SnGeSiN4 (P21/m)
functional: GGA-PBE
a: 8.214 Å
unit-cell edge length b: 3.145 Å
c lattice constant: 8.309 Å
volumetric mass density: 4.898 g/cm³
mean distance to the closest neighbouring atom: 1.819 Å
angle β between the conventional lattice vectors a and c: 119.5 deg

Si2CGe (P3m1)
functional: GGA-PBE
V/N: 15.6 Å³/atom

PtSeTe(11-20) slab (P3m1), slab thickness = 3.9 Å
functional: GGA-PBE
mean distance to the closest neighbouring atom: 2.523 Å
film thickness measured between the outermost atomic centers: 2.409 Å
closest atom–atom distance: 2.517 Å

Sr3CrN3(0001) slab (P63/m), slab thickness = 7.8 Å
functional: r²SCAN
remark: doubtful: a reported test of magnetic order or of stability may not show what is said of it
workfunction: 2.53 eV